| Crystal | Space group | Case | Functional | Result |
|---|---|---|---|---|
| rock-salt hafnium monocarbide | Fm3̄m, no. 225 | point defect Re(Hf), 1 in 16 | DFT-r2SCAN | near-Fermi-level density of states (DOS, window half-width ≈ 0.4 eV) 0.252 states/eV per atom |
| In₄Sr₃Ge₂(110) surface | C2/m, no. 12 | 17.2 Å film | DFT-PBEsol | specific surface energy 0.71 J m-2 |
| L12 Ni₃V | Pm3̄m, no. 221 | - | DFT-HSE06 | computed band gap 0.00 eV |
| Al₃IrHf₃Si₂(101̄0) surface | P6̄2m, no. 189 | 22.7 Å film | DFT-r2SCAN | work function φ 3.61 eV |
| Sn5Se5S | C2/m | (100) surface, 18.3 Å film | DFT-r2SCAN | specific surface energy 0.45 J m-2 |
| Be₂Si₂P₃As | C2, no. 5 | point defect Te(As), 1 in 6 | PET-OMAD-S+D3(BJ) (machine-learned potential) | ΔE_sub 0.58 eV |
| CuAu₁₄Mg | P4/mmm, no. 123 | point defect Ag(Au) (site 4 of 5), 1 in 28 | DFT-r2SCAN | ΔE_sub 0.05 eV |
| InI2 | Pnna | (001) surface, 11.0 Å film | DFT-PBEsol | ionization potential 5.91 eV |